First-principles data

Q: What does r²SCAN give for the (20-1) surface of Hf3ZrN (Cm)?
A: The specific surface energy is 2.19 J/m^2.

Task: estimate the r²SCAN result for the (210) face of orthorhombic SrCaTl (Pnma, no. 62).
Answer: work function Φ 3.10 eV

Task: estimate the r²SCAN result for the (001) face of orthorhombic Y₃CBi (Cmmm, no. 65).
Answer: specific surface energy 0.88 J/m^2

Task: estimate the r²SCAN result for the (0001) face of trigonal Mg₂Pd₃Sb (P3̄m1, no. 164).
Answer: work function Φ 4.74 eV